Calculated properties

| formula | space group | functional | remark | result |
|---|---|---|---|---|
| Re3Ge7 | Cmcm, #63 | r2SCAN meta-GGA | - | mean atomic volume 16 Å³/atom |
| Y3O3TeI | P4/nmm, #129 | G0W0 with spin-orbit coupling | - | calculated bandgap 2.3 eV |
| CaS | P63/mmc, #194 | r2SCAN meta-GGA | - | magnetic moment 0.0 μ_B/atom |
| MoPt2 | Immm | r2SCAN meta-GGA | - | rigidity modulus 146 GPa; Young's modulus (Y) 377 GPa |
| CaLaInSnO6 | Pc, #7 | r2SCAN meta-GGA | - | heat of formation -2.6 eV atom⁻¹ |
| Bi3SbS6 | Pmc21, #26 | r2SCAN+rVV10 | - | rigidity modulus 16 GPa; Young's modulus (Y) 43 GPa |
| Y3Zr2Sn2Sb(110) | Cmcm, #63 | r2SCAN meta-GGA | - | molecular CH4 adsorption energy (DFT, r2SCAN) -0.08 eV |
| PtZn3(111) | Pm-3m, #221 | r2SCAN meta-GGA | on (111), nearest to Pt and Zn | r2SCAN activation energy for H2S dissociation from the gas phase 0.01 eV; energy barrier for H2S dissociation from the molecularly adsorbed state (r²SCAN) 0.17 eV; TS energy for H2S bond scission calculated with the r2SCAN meta-GGA 0.01 eV; r2SCAN energy of H2S fragments coadsorbed on neighboring sites -0.97 eV |